Computed values

At the r²SCAN level, MoCrGaC in P-6m2 shows an ε_2 at 3 eV excluding the intraband (Drude) term of 16 and an ε_2 at 5 eV excluding the intraband (Drude) term of 13. According to r²SCAN, CaSc4Au5 in P4/mmm has an ε_2 at 3 eV excluding the intraband (Drude) term of 7.5 and an ε_2 at 5 eV excluding the intraband (Drude) term of 7.1.